Calculated properties

r2SCAN run on Na2Ca(SO4)2 (sodium calcium sulfate) in C2/c, No. 15 finished: formation energy from the elements = -2.16 eV atom⁻¹
r2SCAN run on Ag2Al2Ga in R-3m, No. 166 finished: formation energy from the elements = 0.01 eV atom⁻¹
r2SCAN+rVV10 run on C13H16AgBrN2 in P-1 finished: formation energy from the elements = -0.07 eV atom⁻¹
r2SCAN+U run on BaSr3Cu2Co2O12 in Cmm2 finished: formation energy from the elements = -1.72 eV atom⁻¹
r2SCAN run on LaRuB4 in Pbam finished: formation energy from the elements = -0.52 eV atom⁻¹
r2SCAN run on AlBaCu2S4 in I222, No. 23 finished: formation energy from the elements = -1.12 eV atom⁻¹
r2SCAN run on CoPd5Te in P4/mmm finished: formation energy from the elements = -0.15 eV atom⁻¹
r2SCAN+rVV10 run on Br6Cs2CuSc in Fm-3m, No. 225 finished: formation energy from the elements = -1.71 eV atom⁻¹
r2SCAN run on Ca2PdSr in Pnma, No. 62 finished: formation energy from the elements = -0.39 eV atom⁻¹
r2SCAN run on LaOSc2Zr in P4/mmm, No. 123 finished: formation energy from the elements = -1.18 eV atom⁻¹
r2SCAN run on O6Sm3Tb in R-3, No. 148 finished: formation energy from the elements = -3.75 eV atom⁻¹
r2SCAN run on Ir2TiV in Cmcm, No. 63 finished: formation energy from the elements = -0.80 eV atom⁻¹
r2SCAN+rVV10 run on Tl2HgI2F2 in C2/m finished: formation energy from the elements = -1.22 eV atom⁻¹
r2SCAN run on BaCuSn4 in Cmcm finished: formation energy from the elements = -0.25 eV atom⁻¹
r2SCAN run on Cu2La2Pd3 in Cmcm, No. 63 finished: formation energy from the elements = -0.58 eV atom⁻¹
r2SCAN+rVV10 run on C6H16BrN in P21 finished: formation energy from the elements = -0.26 eV atom⁻¹
r2SCAN run on MnPd14Ga in P4/mmm finished: formation energy from the elements = -0.22 eV atom⁻¹
r2SCAN run on La2Pd2Pt in Immm, No. 71 finished: formation energy from the elements = -0.95 eV atom⁻¹
r2SCAN+U+rVV10 run on Cl6MnNaPu in P-31c, No. 163 finished: formation energy from the elements = -2.06 eV atom⁻¹
r2SCAN+U run on B7Fe3O14 in Cc, No. 9 finished: formation energy from the elements = -2.39 eV atom⁻¹
r2SCAN+rVV10 run on C10H15NO2 in P-1, No. 2 finished: formation energy from the elements = -0.13 eV atom⁻¹
r2SCAN run on Cu2HfK2Se4 in C2/m, No. 12 finished: formation energy from the elements = -1.15 eV atom⁻¹
r2SCAN run on Ag2CuSn in P4/mmm finished: formation energy from the elements = 0.12 eV atom⁻¹
r2SCAN+rVV10 run on C13H13ClFNO6 in P21, No. 4 finished: formation energy from the elements = -0.35 eV atom⁻¹